Simulation summary

Hf2Ti2BiSb (I4mm), (100) surface, 7.9 Å film; r2SCAN+SOC; density of states within about 0.2 eV of the Fermi level: 1.125 states/eV per atom
(110) CaScSe2 surface (P4/mmm), film 11.2 angstroms in thickness; optPBE-vdW (remark: doubtful); density of states within about 0.2 eV of the Fermi level: 0.484 states/eV per atom
(11-20) Co3Ni2Ag surface (P-6m2), film 7.6 angstroms in thickness; BEEF-vdW; density of states within about 0.2 eV of the Fermi level: 1.167 states/eV per atom; spin polarisation near the Fermi level: -74.75 %; largest spin moment on one atom: 1.888 μB
Ir5Rh4 (Immm); LDA; density of states within about 0.2 eV of the Fermi level: 1.062 states/eV per atom